Compound  Symmetry  System  Theory  Result  experimental value
tetragonal ThSiS  I4/mmm  -  r2SCAN+rVV10  density 7.44 g/cc; cohesive energy of the solid 6.30 eV/atom; total DOS at the Fermi energy 0.16 per eV per atom  ThSiS (tetragonal, P4/nmm): density = 7.42 g/cm³ (powder, calculated from X-ray cell)
wulfenite (PbMoO4)  I41/a  -  r2SCAN  density 6.79 g/cc; energy relative to competing phases -87 meV/atom; cohesive energy of the solid 5.28 eV/atom  density = 6.8 g/cm³ (wulfenite, specific gravity)
monoclinic Sr4Ca2Se3Cl6  C2/m  -  r2SCAN+rVV10  density 3.39 g/cc; energy relative to competing phases 70 meV/atom; cohesive energy of the solid 4.51 eV/atom  -
LuScAl2O6  Pmn21  -  r2SCAN  density 6.39 g/cc; energy relative to competing phases 29 meV/atom; cohesive energy of the solid 6.84 eV/atom  -
hexagonal SrLa4Y5  P-6m2  -  PBE  density 5.04 g/cc; energy relative to competing phases 34 meV/atom; cohesive energy of the solid 3.92 eV/atom; total DOS at the Fermi energy 1.54 per eV per atom  -
BaPd2  P6/mmm  -  PBE  density 7.29 g/cc; energy relative to competing phases 129 meV/atom; cohesive energy of the solid 3.58 eV/atom; total DOS at the Fermi energy 0.18 per eV per atom  -
hexagonal Ni4SiP  P-6  -  r2SCAN  density 7.44 g/cc; total DOS at the Fermi energy 0.37 per eV per atom  -
orthorhombic BiIrWO6  Pna21  -  r2SCAN  density 9.96 g/cc; energy relative to competing phases 82 meV/atom; cohesive energy of the solid 5.42 eV/atom  -
orthorhombic Pr2Pt  Pnma  -  r2SCAN  density 9.41 g/cc; energy relative to competing phases 0 meV/atom; total DOS at the Fermi energy 1.09 per eV per atom  -
rhombohedral ThNF  R-3m  -  r2SCAN+rVV10  density 9.28 g/cc; energy relative to competing phases 43 meV/atom; cohesive energy of the solid 7.15 eV/atom  -
orthorhombic K2MgTe2  Ibam  -  r2SCAN+rVV10  density 3.22 g/cc; energy relative to competing phases -24 meV/atom; cohesive energy of the solid 2.97 eV/atom  -
cubic BaPd  Pm-3m  -  r2SCAN  density 6.98 g/cc; cohesive energy of the solid 3.58 eV/atom; total DOS at the Fermi energy 0.055 per eV per atom  -
monoclinic UTaO5F  P21/m  -  r2SCAN+rVV10  density 7.14 g/cc; energy relative to competing phases 108 meV/atom; cohesive energy of the solid 6.85 eV/atom  -
orthorhombic NdNi2As2  Pnma  NSP calculation  r2SCAN  density 7.87 g/cc; total DOS at the Fermi energy 0.427 per eV per atom  -
trigonal LiNb2Se4  P-3m1  -  r2SCAN  density 5.88 g/cc; energy relative to competing phases 20 meV/atom; cohesive energy of the solid 4.63 eV/atom; total DOS at the Fermi energy 0.46 per eV per atom  -
cubic ScIrGa3  Pm-3m  -  r2SCAN  density 9.20 g/cc; energy relative to competing phases 20 meV/atom; cohesive energy of the solid 4.62 eV/atom; total DOS at the Fermi energy 0.40 per eV per atom  -
cubic KTlSiF6  F-43m  -  r2SCAN  density 4.51 g/cc; energy relative to competing phases 7 meV/atom; cohesive energy of the solid 4.54 eV/atom  -
orthorhombic HfPtPb  Cmcm  -  r2SCAN+rVV10  density 14.41 g/cc; cohesive energy of the solid 5.84 eV/atom; total DOS at the Fermi energy 0.489 per eV per atom  -
orthorhombic La2Al12H  Amm2  NSP calculation  r2SCAN  density 3.60 g/cc; cohesive energy of the solid 3.75 eV/atom; total DOS at the Fermi energy 0.478 per eV per atom  -
LiScZrTe4  P3m1  -  r2SCAN+rVV10  density 5.61 g/cc; cohesive energy of the solid 4.32 eV/atom; total DOS at the Fermi energy 0.269 per eV per atom  -
monoclinic Li4TaO4F  C2/m  -  r2SCAN+rVV10  density 5.60 g/cc; energy relative to competing phases 24 meV/atom; cohesive energy of the solid 5.53 eV/atom  -
orthorhombic TaRh2B  Pnma  -  r2SCAN  density 13.08 g/cc; energy relative to competing phases 80 meV/atom; cohesive energy of the solid 6.83 eV/atom; total DOS at the Fermi energy 0.32 per eV per atom  -
tetragonal RaIr2Ge2  I4/mmm  -  r2SCAN+rVV10  density 11.38 g/cc; cohesive energy of the solid 5.61 eV/atom; total DOS at the Fermi energy 0.23 per eV per atom  -
triclinic Cu5In2Al3O10  P-1  -  r2SCAN  density 5.77 g/cc; cohesive energy of the solid 5.02 eV/atom  -